Calculated properties

Crystal & System & Theory & Remark & Work function difference (coated minus uncoated) [eV] \\
\hline
clean Cu(111) & ordered monolayer of the phosphonic acid C18H39O3P (R-PO(OH)2 → RPO3* + H2, R = octadecyl), 4.55 molecules per square nanometre, with 1 in the computational cell & rev-vdW-DF2 & this kind of calculation missed its lab check; such changes were mostly too negative & -1.16 \\